First-principles data

formula & system & method & result \\
\hline
4H-SiC & substitutional Ge on the Si site next to a C vacancy, 4H polytype, charge +1, spin 1/2, on the hexagonal site of Si and the quasi-cubic site of C, about Cs symmetry, nucleus: C with 3 Si at 1.87 to 1.88 Å and 1 Ge at 1.95 Å, 3.75 Å from the atom with the most spin, mean of 2 alike & DD-PBE0 on HSE06 geometries & ¹³C Fermi contact term a 22.5 MHz; ¹³C anisotropic hyperfine parameter b (A∥ = a + 2b) 4.01 MHz; net spin within the atom's Voronoi cell 0.042 electrons \\
cubic diamond (C) & As–vacancy pair, charge +1, spin 1, about D3d symmetry, nucleus: C with 3 C at 1.51 to 1.54 Å and 1 As at 2.02 Å, with the most spin, mean of 6 alike & HSE06 & ¹³C Fermi contact term a 29.8 MHz; ¹³C anisotropic hyperfine parameter b (A∥ = a + 2b) 11.8 MHz; net spin within the atom's Voronoi cell 0.201 electrons; net s-electron spin within the atom's projector augmented-wave sphere 0.012 electrons; p contribution to the site's PAW-sphere spin magnetisation 0.129 electrons \\